DFT results

r2SCAN predicts that orthorhombic FeIr₅ [Cmmm, orthorhombic] has a formation energy of -0.06 eV/atom.

r2SCAN gives distorted antiperovskite Ca₃AsN a formation energy of -1.30 eV/atom.